Simulation summary

Task: estimate the r2SCAN+rVV10 result for C4H24B2MgN4 (P21212).
Answer: field gradient Vzz (Mg) -1.64 ×10²¹ V/m², field gradient's asymmetry (Mg) 0.63, quadrupole coupling size (Mg) 7.89 MHz and highest NQR line (Mg) 2.22 MHz

Q: What does r2SCAN+rVV10 give for C22H32MnN12O10 (P-1)?
A: The electron density of states mass is 18 m_e, the effective density of conduction states at 300 K is 1.9e+21 per cm³, the distance to the next conduction band of its spin is 0.56 eV, the distance to the conduction bottom of the other spin is 0.00 eV, the hole density of states mass is 9.6 m_e and the effective density of valence states at 300 K is 7.4e+20 per cm³.